Simulation summary

At the PBE0@PBE level, a sheet of MoSe2 (+1% biaxial strain in its plane) shows an E<sub>vac</sub> − E<sub>CBM</sub> of 3.1 eV.

According to vdW-DF-C09, a sheet of ZrSSe (remark: doubtful) has an E<sub>vac</sub> − E<sub>CBM</sub> of 5.8 eV.

According to HSE06, a sheet of GeSb<sub>2</sub>Te<sub>4</sub> (remark: doubtful) has an E<sub>vac</sub> − E<sub>CBM</sub> of 4.2 eV.

At the optB88-vdW level, a sheet of Sb<sub>2</sub>S<sub>3</sub> (-0.75% biaxial strain in its plane) shows an E<sub>vac</sub> − E<sub>CBM</sub> of 4.4 eV.

According to PBE+D4, a sheet of Bi2Te3 has an E<sub>vac</sub> − E<sub>CBM</sub> of 4.3 eV.

According to PBE, a sheet of PtSSe has an E<sub>vac</sub> − E<sub>CBM</sub> of 4.4 eV.

According to HSE06@PBE, a sheet of TlGaS<sub>2</sub> (remark: doubtful) has an E<sub>vac</sub> − E<sub>CBM</sub> of 4.1 eV.

At the PBEsol level, a sheet of BiSbTe<sub>3</sub> shows an E<sub>vac</sub> − E<sub>CBM</sub> of 4.4 eV.

According to PW91, a sheet of InGaTe2 has an E<sub>vac</sub> − E<sub>CBM</sub> of 4.1 eV.

According to optB88-vdW, a sheet of Ti<sub>2</sub>GeO<sub>2</sub> has an E<sub>vac</sub> − E<sub>CBM</sub> of 5.2 eV.

According to PBEsol, a sheet of Sn2PtSSe5 (remark: doubtful) has an E<sub>vac</sub> − E<sub>CBM</sub> of 4.7 eV.

At the HSE06@PBE level, a sheet of In<sub>4</sub>Se<sub>3</sub>S (+2.4% biaxial strain in its plane) (remark: doubtful) shows an E<sub>vac</sub> − E<sub>CBM</sub> of 4.5 eV.

According to PBE, a sheet of Zr<sub>2</sub>SSe<sub>3</sub> has an E<sub>vac</sub> − E<sub>CBM</sub> of 5.1 eV.

According to MS2, a sheet of InGaSSe (remark: doubtful) has an E<sub>vac</sub> − E<sub>CBM</sub> of 4.6 eV.

At the PW91 level, a sheet of WMoO<sub>6</sub> (remark: doubtful) shows an E<sub>vac</sub> − E<sub>CBM</sub> of 8.7 eV.

According to HSE06, a sheet of H<sub>3</sub>OBr has an E<sub>vac</sub> − E<sub>CBM</sub> of 2.0 eV.

At the PBE level, a sheet of TiMo<sub>3</sub>S<sub>6</sub>Se<sub>2</sub> (+2% biaxial strain in its plane) (remark: doubtful) shows an E<sub>vac</sub> − E<sub>CBM</sub> of 5.8 eV.

According to MS2, a sheet of As has an E<sub>vac</sub> − E<sub>CBM</sub> of 3.8 eV.

According to HSE06@PBE, a sheet of InGaS<sub>2</sub> (remark: doubtful) has an E<sub>vac</sub> − E<sub>CBM</sub> of 3.8 eV.

At the HSE06@PBE level, a sheet of Ge<sub>2</sub>NBr (on the lattice of Ge2NI) shows an E<sub>vac</sub> − E<sub>CBM</sub> of 4.0 eV.

At the PBEsol level, a sheet of SrBiO2F shows an E<sub>vac</sub> − E<sub>CBM</sub> of 3.4 eV.

At the PBEsol level, a sheet of InSbTe<sub>3</sub> (+1.6% biaxial strain in its plane) (remark: doubtful) shows an E<sub>vac</sub> − E<sub>CBM</sub> of 5.0 eV.

According to PBE, a sheet of NbWReS<sub>6</sub> (-0.5% uniaxial strain in its plane, at right angles to a shortest lattice vector) has an E<sub>vac</sub> − E<sub>CBM</sub> of 4.4 eV.

According to HSE06@PBE, a sheet of H<sub>4</sub>MgCdO<sub>4</sub> has an E<sub>vac</sub> − E<sub>CBM</sub> of 1.3 eV.

According to HSE06, a sheet of InTe has an E<sub>vac</sub> − E<sub>CBM</sub> of 3.5 eV.

According to LDA, a sheet of BiSbIBr<sub>5</sub> (remark: doubtful) has an E<sub>vac</sub> − E<sub>CBM</sub> of 4.7 eV.

At the r2SCANh level, a sheet of Zr<sub>2</sub>Se<sub>3</sub>S<sub>3</sub> (remark: doubtful) shows an E<sub>vac</sub> − E<sub>CBM</sub> of 5.1 eV.

At the PBE level, a sheet of SnSe shows an E<sub>vac</sub> − E<sub>CBM</sub> of 3.3 eV.

At the WC level, a sheet of BiSb<sub>5</sub>Se<sub>9</sub> (+1.6% uniaxial strain in its plane, at right angles to a shortest lattice vector) shows an E<sub>vac</sub> − E<sub>CBM</sub> of 5.0 eV.

At the r²SCAN level, a sheet of GeTe (-1% biaxial strain in its plane) shows an E<sub>vac</sub> − E<sub>CBM</sub> of 3.3 eV.

At the PBEsol level, a sheet of CdGeI<sub>4</sub> shows an E<sub>vac</sub> − E<sub>CBM</sub> of 3.9 eV.

At the PBEsol level, a sheet of Ge<sub>2</sub>SSe (+1% biaxial strain in its plane) shows an E<sub>vac</sub> − E<sub>CBM</sub> of 3.4 eV.